First-principles data

Within HSE06, RaBaTe<sub>6</sub> (P-4, #81) (remark: doubtful: it includes the strain energy of another functional's geometry) is found to have an excess enthalpy over a mechanical mixture of P-421m RaTe<sub>3</sub> and P-421m BaTe<sub>3</sub> of 0.340 meV/atom.